r2SCAN meta-GGA run on Cu2Al2SeS3 (C2), (001) surface, ending in S over Al, from the bulk band edges finished: ionization potential (IP) = 5.7 eV
r2SCAN+rVV10 run on AgCu3In4Te8 (P1), (-211) surface, ending in half a plane of Te over AgCu3In4Te4, from the bulk band edges finished: ionization potential (IP) = 4.8 eV
HSE06 hybrid DFT run on LiNO₃(10-11) surface (R-3c), outermost layer half a plane of LiO₂, subsurface NO, from the bulk band edges finished: ionization potential (IP) = 8.4 eV
r2SCAN+rVV10 run on NbAg₃Se₂S₂(1 1 1) surface (Cmm2), outermost layer AgSe (out of Ag₂Se), subsurface AgNbSeS, from the bulk band edges finished: ionization potential (IP) = 5.0 eV
HSE06 hybrid DFT run on Ba₃BPS₇(0 0 1) surface (Pnma), outermost layer 2 S, subsurface P, from the bulk band edges finished: ionization potential (IP) = 6.2 eV
HSE06 hybrid DFT run on Ba₃P₄O₁₃(1 0 -1) surface (P-1), outermost layer Ba, subsurface Ba and O, from the bulk band edges finished: ionization potential (IP) = 6.4 eV
r2SCAN+U run on ZnNi4O5 (Immm), (011) surface, ending in half a plane of Zn over O, from the bulk band edges finished: ionization potential (IP) = 5.0 eV
HSE06 hybrid DFT run on langasite-type NbAl₃Ca₃Si₂O₁₄(10-10) surface, outermost layer O, subsurface Ca, from the bulk band edges finished: ionization potential (IP) = 8.6 eV
r2SCAN meta-GGA run on MgSb₂O₆(1 1 0) surface (P4₂/mnm), outermost layer 3 O, subsurface Mg₂Sb₄O₆, from the bulk band edges finished: ionization potential (IP) = 8.4 eV
r2SCAN meta-GGA run on K₂H₆TeO₁₀Se(1 1 -1) surface (C2/c), outermost layer KO (out of KO₂), subsurface O (out of OSe), Se (out of OSe), O, H, O (out of KO₂) and 2 H, from the bulk band edges finished: ionization potential (IP) = 7.3 eV
HSE06 hybrid DFT run on tetragonal Na3PS4 (P-421c), (100) surface, ending in S over S and Na3P, from the bulk band edges finished: ionization potential (IP) = 6.4 eV
r2SCAN+rVV10 run on C₁₆H₁₂NiO₁₂(1 0 2) surface (P-1), outermost layer H, subsurface half a plane of H, O, O and CO₂, from the bulk band edges finished: ionization potential (IP) = 5.7 eV
r2SCAN+rVV10 run on ordered Mg₀.₂₅Cd₀.₂₅Zn₀.₅Se(1 1 0) surface (I-42m), outermost layer MgCdSe₂, subsurface Zn₂Se₂, from the bulk band edges finished: ionization potential (IP) = 6.0 eV
r2SCAN meta-GGA run on melilite-type V₂ZnNa₂O₇(1 0 1) surface, outermost layer O (out of 3 O), subsurface Na, 2 O (out of 3 O) and V, from the bulk band edges finished: ionization potential (IP) = 7.2 eV
r2SCAN+U run on CrBa₃O₅(1 0 0) surface (I4/mcm), outermost layer Ba, subsurface 2 O, from the bulk band edges (remark: The ionisation energy lies outside the usual range, so it may be wrong) finished: ionization potential (IP) = 1.4 eV
HSE06 hybrid DFT run on NaBC₆H₃F₅(1 0 -2) surface (P2₁), outermost layer F, subsurface H, from the bulk band edges finished: ionization potential (IP) = 6.8 eV